DFT results

formula	case	method	bond length averaged over the stretching bonds [Å]	k∥ (Cartesian, interatomic, along the bond) [eV/Å²]
α-cristobalite SiO2(101) with 4.9 single silanols per nm²	band of the Si-O stretch of OH bonded to Hf and Si (one mode per cell) at the reacting site before the step O-HfI3* + NH3 → O-HfI2(NH2)* + HI (earlier: HfI4 binds at O-H and loses I as HI), 1.6 nm² cell	r2SCAN+rVV10	1.679	18.0